We ran r2SCAN molecular dynamics on the N PKA in Si2N2O (sinoite structure, axes c < b < a, bonded to 3 Si, 200-atom cell at 0 K, kicked about 3° off the line of one of its bonds, towards that neighbour, 3° from pointing at a bonded neighbour, 167° from the c axis, on a line that passes 0.1 Å from the Si atom 1.7 Å ahead) and found that its maximum excursion d_max of the primary knock-on atom (PKA) following a recoil of 35.7 eV is 1.39 Å, its maximum excursion d_max of the primary knock-on atom (PKA) following a recoil of 42.8 eV is 1.66 Å, its maximum excursion d_max of the primary knock-on atom (PKA) following a recoil of 51.4 eV is 2.92 Å, its maximum excursion d_max of the primary knock-on atom (PKA) following a recoil of 61.6 eV is 3.07 Å, its maximum excursion d_max of the primary knock-on atom (PKA) following a recoil of 67.5 eV is 3.18 Å and its maximum excursion d_max of the primary knock-on atom (PKA) following a recoil of 74 eV is 3.30 Å. We ran r2SCAN molecular dynamics on the In PKA in InGaAs2 (CuAu-ordered zinc blende structure, bonded to 4 As, 144-atom cell at 0 K, kicked along [-0.52 -0.3 1], 24° from pointing at a bonded neighbour, on a line that passes 1.1 Å from the As atom 2.4 Å ahead) and found that its maximum excursion d_max of the primary knock-on atom (PKA) following a recoil of 17.2 eV is 3.38 Å.